| Compound | System | Theory | Remark | Result |
|---|---|---|---|---|
| Si(nPr)(OMe)3 adsorbed on amorphous SiO2 with 4.1 Si-CH3 per nm² | molecular adsorbate, areal density 0.69 nm⁻² | r2SCAN+rVV10 | one small patch, and a learned potential made the glass | net Bader charge on the adsorbate 0.00 e; vacuum level shift on adsorption 0.05 eV |
| MoCp(CO)2 adsorbed on Mo(321) | - | rev-vdW-DF2 | - | net Bader charge on the adsorbate -2.29 e; work function change on adsorption (one adsorbate per 1.67 nm²) -0.35 eV; highest harmonic wavenumber of the adsorbate 3156 cm-1 |